First-principles data

In2AlN2As (space group Imm2), neutral Al vacancy, 30-atom cell, from the pure elements by HSE06 hybrid DFT (remark: doubtful: it includes the strain energy of another functional's geometry) -> E_f 4.7 eV
Ir2PtNiAl4 (space group P4mm), neutral Ni-on-Ir antisite (8-fold site), 32-atom cell, from the pure elements by GAM -> E_f 0.7 eV
V2TiMoS8 (space group Pmm2), neutral vacancy on the sulfur sublattice (next to 2 Ti and 1 V), supercell size: 24 atoms, reference: pure elements by HSE06+D3(BJ) (remark: doubtful: it includes the strain energy of another functional's geometry) -> E_f 1.8 eV
YPdGa2Al4 (space group P4/mmm), neutral antisite aluminum on the yttrium sublattice, supercell size: 32 atoms, reference: pure elements by TM (remark: doubtful: it includes the strain energy of another functional's geometry) -> E_f 3.8 eV